Simulation summary

Q: What does r2SCAN+rVV10 give for P42/nmc tetragonal Hf0.25Zr0.75O2, Ba on 3.12% of cation sites, compensating O vacancies on 1.56% of O sites (fully relaxed Zr24Hf7BaO63 supercell, one special quasi-random structure) (remark: the tetragonal cell is distorted, and is tetragonal only on average)?
A: The mean Born effective charge of Ba is 2.80 e, the mean Born effective charge of Zr is 5.41 e, the mean Born effective charge of Hf is 5.26 e and the mean Born effective charge of O is -2.69 e.